{"compound": "Hg2SSe", "space_group": "P-4m2", "system": "+0.5% uniaxial strain along [001]", "method": "Stillinger-Weber (force field)", "lowest optical phonon frequency at Γ (imaginary shown as negative) [1/cm]": 69.79}
{"compound": "tetragonal LiH2N", "system": "biaxially strained by -1.5% in the (110) plane", "method": "DFT-r2SCAN", "lowest optical phonon frequency at Γ (imaginary shown as negative) [1/cm]": 108.5, "average high-frequency dielectric constant": 2.618, "long-wavelength refractive index n_∞ averaged over polarisation directions": 1.618}